CHCHCHCHCCH adsorbed on Mo(111) by rev-vdW-DF2 -> smallest bond length between C of the adsorbate and Mo of the surface 2.16 Å, maximum C-C bond length within the adsorbate 1.46 Å